DFT results

Compound & Space group & Functional & Result \\
\hline
GaScSr$_2$Se$_5$ & No. 36 & r2SCAN+rVV10 and r2SCAN & maximum longitudinal piezoelectric coefficient e$_{33}$* 0.14 C m⁻²; maximum longitudinal piezoelectric strain coefficient 3.3 pC/N; largest shear component of the piezoelectric strain tensor 6.9 pC/N; abs(d$_h$) 3.1 pC/N; largest longitudinal piezoelectric voltage constant 26.9 mV m/N; largest squared thickness coupling factor 0.2 % \\
Mn3SnO8 & P63mc & r2SCAN+U and HSE06 & maximum longitudinal piezoelectric coefficient e$_{33}$* 0.26 C m⁻²; maximum longitudinal piezoelectric strain coefficient 2.1 pC/N; largest shear component of the piezoelectric strain tensor 3.6 pC/N; abs(d$_h$) 0.5 pC/N; largest longitudinal piezoelectric voltage constant 27.2 mV m/N; largest squared thickness coupling factor 0.2 % \\
LaMgFeSnO$_6$ & Pc & r2SCAN+U and HSE06 & maximum longitudinal piezoelectric coefficient e$_{33}$* 0.79 C m⁻²; maximum longitudinal piezoelectric strain coefficient 4.2 pC/N; largest shear component of the piezoelectric strain tensor 7.8 pC/N; abs(d$_h$) 1.8 pC/N; largest longitudinal piezoelectric voltage constant 18.8 mV m/N; largest squared thickness coupling factor 0.8 % \\
MgCd$_4$S$_5$ & R3m & r2SCAN+rVV10 and r2SCAN & maximum longitudinal piezoelectric coefficient e$_{33}$* 0.40 C m⁻²; maximum longitudinal piezoelectric strain coefficient 7.7 pC/N; largest shear component of the piezoelectric strain tensor 13.3 pC/N; abs(d$_h$) 0.0 pC/N; largest longitudinal piezoelectric voltage constant 99.9 mV m/N; largest squared thickness coupling factor 2.2 % \\
TaV$_2$O$_6$ & P1 & r2SCAN+U and HSE06 & maximum longitudinal piezoelectric coefficient e$_{33}$* 2.73 C m⁻²; maximum longitudinal piezoelectric strain coefficient 10.2 pC/N; largest shear component of the piezoelectric strain tensor 13.6 pC/N; abs(d$_h$) 8.3 pC/N; largest longitudinal piezoelectric voltage constant 61.4 mV m/N; largest squared thickness coupling factor 14.6 % \\
NH$_4$FePO$_4$·H$_2$O & Pc & r2SCAN+U+rVV10 and HSE06 & maximum longitudinal piezoelectric coefficient e$_{33}$* 0.44 C m⁻²; maximum longitudinal piezoelectric strain coefficient 5.8 pC/N; largest shear component of the piezoelectric strain tensor 15.1 pC/N; largest longitudinal piezoelectric voltage constant 72.5 mV m/N; largest squared thickness coupling factor 2.3 %; largest thin-film piezoelectric coefficient e$_{31}$,f 0.41 C m⁻² \\
YAuSe$_2$ & Pmn2$_1$ & r2SCAN+rVV10 and r2SCAN & maximum longitudinal piezoelectric coefficient e$_{33}$* 0.90 C m⁻²; maximum longitudinal piezoelectric strain coefficient 16.0 pC/N; largest shear component of the piezoelectric strain tensor 35.5 pC/N; abs(d$_h$) 6.1 pC/N; largest longitudinal piezoelectric voltage constant 70.4 mV m/N; largest squared thickness coupling factor 5.1 % \\
ZnAlSbTe & R3m & r2SCAN+rVV10 and r2SCAN & maximum longitudinal piezoelectric coefficient e$_{33}$* 0.13 C m⁻²; maximum longitudinal piezoelectric strain coefficient 1.6 pC/N; largest shear component of the piezoelectric strain tensor 2.6 pC/N; abs(d$_h$) 1.1 pC/N; largest longitudinal piezoelectric voltage constant 16.1 mV m/N; largest squared thickness coupling factor 0.2 % \\
Ni$_2$PdTiO$_6$ & R3 & r2SCAN+U and HSE06 & maximum longitudinal piezoelectric coefficient e$_{33}$* 1.54 C m⁻²; maximum longitudinal piezoelectric strain coefficient 6.5 pC/N; largest shear component of the piezoelectric strain tensor 12.6 pC/N; abs(d$_h$) 3.3 pC/N; largest longitudinal piezoelectric voltage constant 29.2 mV m/N; largest squared thickness coupling factor 3.1 % \\
NaSnP & P6$_3$mc & r2SCAN+rVV10 and r2SCAN & maximum longitudinal piezoelectric coefficient e$_{33}$* 0.34 C m⁻²; maximum longitudinal piezoelectric strain coefficient 7.7 pC/N; largest shear component of the piezoelectric strain tensor 16.9 pC/N; abs(d$_h$) 5.9 pC/N; largest longitudinal piezoelectric voltage constant 64.5 mV m/N; largest squared thickness coupling factor 1.7 % \\
SrNiF$_4$ & Cmc2$_1$ & r2SCAN+U and HSE06 & maximum longitudinal piezoelectric coefficient e$_{33}$* 0.88 C m⁻²; abs(d$_h$) 1.5 pC/N; largest longitudinal piezoelectric voltage constant 187 mV m/N; largest squared thickness coupling factor 7.5 %; k²_max (thickness-shear mode) 43.5 %; largest thin-film piezoelectric coefficient e$_{31}$,f 1.79 C m⁻² \\
MnSc$_2$VO$_6$ & P1 & r2SCAN+U and HSE06 & maximum longitudinal piezoelectric coefficient e$_{33}$* 1.73 C m⁻²; maximum longitudinal piezoelectric strain coefficient 8.3 pC/N; largest shear component of the piezoelectric strain tensor 11.7 pC/N; abs(d$_h$) 7.1 pC/N; largest longitudinal piezoelectric voltage constant 36.7 mV m/N; largest squared thickness coupling factor 5.8 % \\